Simulation summary

When BiLaO2Th (space group I4mm, No. 107) is calculated with HSE06, the theoretical smallest direct band-gap energy Eg,dir is 1.05 eV, the theoretical density is 9.36 g/cc and the decomposition energy (negative if stable) is 73 meV per atom.
We ran r2SCAN on gugiaite (BeCa2O7Si2) and found that its rigidity modulus is 67 GPa and its Young's modulus is 168 GPa.
When BiScO3 (space group R3c) is calculated with HSEsol, the formation enthalpy is -2.5 eV per atom.
When 211 MAX phase AlCV2 is calculated with r2SCAN, the root-mean-square band velocity at EF is 3.46 10⁵ m/s.
We ran r2SCAN+rVV10 on the (01-16) face of Br2NiPtS2 (space group P-3m1, No. 164) and found that its specific surface energy is 0.7 J/m2.
We ran r2SCAN on the (211) surface of Mg2Zr7O16 (space group P-1) and found that its specific surface energy is 1.0 J/m2.
We ran r2SCAN+rVV10 on BKMgO3 (space group P213, No. 198) and found that its rigidity modulus is 27 GPa and its Young's modulus is 70 GPa.
When K2CuVS4 (space group Fddd) is calculated with r2SCAN, the theoretical band gap is 1.1 eV.
We ran HSE06 on FOSb (space group P212121, No. 19) and found that its theoretical band gap is 4.7 eV.
When Hf4S2Se3Te3 (space group P3m1, No. 156) is calculated with r2SCAN, the formation enthalpy is -1.4 eV per atom.
When CaMg2N2 (space group P-3m1, No. 164) (temperature: 300, grain: 20) is calculated with r2SCAN, the r2SCAN-BTE phonon thermal conductivity at 300 K, maximised over all directions is 16.74 W/m-K, the κL (avg., isotopically pure, 300 K, r2SCAN-BTE) is 16.03 W/m-K, the four-phonon scattering fraction for heat-carrying modes at 300 K from the Boltzmann transport equation with r2SCAN is 6.2 %, the mean free path above which phonons carry half of the heat at 300 K (Boltzmann transport, r²SCAN) is 27.2 nm, the κ_lat along the a axis at 300 K from the phonon Boltzmann equation in r2SCAN is 16.74 W/m-K and the κL along b at 300 K (r2SCAN, phonon BTE) is 16.74 W/m-K.
When the (10-10) face of C3PTa4 (space group P63/mmc, No. 194) is calculated with r2SCAN+rVV10, the workfunction is 4.0 eV.
We ran r2SCAN on MgAl3GeN5 (space group C2221) and found that its formation enthalpy is -1.2 eV per atom.
We ran AMSET without the carriers' screening of phonons (r2SCAN's bands fitted to HSE06's, with spin-orbit coupling) on AsSb9SiZn11 (space group P1, No. 1) (temperature: 600, bands: hse06, carriers: holes, doping: 19) and found that its fraction of hole scattering due to polar phonons in the pure crystal at 600 K is 90 %, its 1/τ_POP (holes, pure crystal, 600 K) is 30.4 per ps, its AMSET electrical conductivity at 600 K for a hole concentration of 10¹⁹ cm⁻³ is 183 S/cm and its AMSET thermopower at 600 K for 10¹⁹ cm⁻³ hole doping is 301 uV/K.
When ReTaTi2 (space group Fm-3m, No. 225) is calculated with PBEsol, the theoretical density is 12.29 g/cc and the electronic DOS g(EF) is 1.53 per eV per atom.
We ran r2SCAN on the (011) face of CoCu3GdMn (space group Amm2, No. 38) and found that its specific surface energy is 1.5 J/m2.